Formula & Symmetry & System & Theory & Remark & Result \\
\hline
single Mg impurity in organosilicate low-k glass (SiCOH) with one methyl group for each three Si & - & Fermi level at the middle of the band gap & PBEsol on r²SCAN geometries & not checked against measurements; the glass is a bond-switching model & q of the most stable charge state 2 e \\
SiC & P63mc & N on C's site at the C core of the basal 90° Shockley partial, 4H polytype, Burgers vector 1/3⟨1-100⟩, line along ⟨11-20⟩, glide plane (0001), core structure: glide set, with the double-period reconstruction, one defect per 12.3 Å of line & HSE06 on r²SCAN geometries & not checked against measurements & ground-state charge of the core-segregated defect with E$_{F}$ at the middle of the band gap 1 e; thermodynamically stable defect charge state in bulk, midgap Fermi level 1 e; +1/-1 charge-state transition energy at the dislocation core, referenced to the bulk valence band edge 1.87 eV \\
an extra Rh atom in amorphous HfSiO4 & - & Fermi level at mid-gap & r²SCAN & not checked against measurements; a learned potential made the glass & q of the most stable charge state 1 e \\
Li atom dissolved interstitially in amorphous Y$_{2}$Si$_{2}$O$_{7}$ & - & Fermi level at the middle of the band gap & r²SCAN & not checked against measurements; a learned potential made the glass & q of the most stable charge state 1 e \\
Si & Fd$\bar{3}$m & germanium replacing silicon at the Shockley partial of 30° character, Burgers vector 1/6⟨112⟩, line along ⟨110⟩, glide plane (111), core structure: glide set, with its core atoms paired along the line, one defect per 15.4 Å of line & HSE06 on r²SCAN geometries & not checked against measurements & ground-state charge of the core-segregated defect with E$_{F}$ at the middle of the band gap 0.00 e; thermodynamically stable defect charge state in bulk, midgap Fermi level 0.00 e \\
a-SiO$_{2}$ with one OH per six Si and one extra La atom & - & Fermi level at the middle of the band gap & r²SCAN & not checked against measurements; the glass is a bond-switching model & q of the most stable charge state 1 e \\
an extra Na atom in amorphous CaMgSi2O6 & - & Fermi level at mid-gap & DD-PBE0 on r²SCAN geometries & not checked against measurements; a learned potential made the glass & q of the most stable charge state 1 e \\
interstitial Na atom in OSG (SiCOH) with two methyl groups per three Si atoms & - & Fermi level at the middle of the band gap & HSE06 on r²SCAN geometries & not checked against measurements; the glass is a bond-switching model & q of the most stable charge state 1 e \\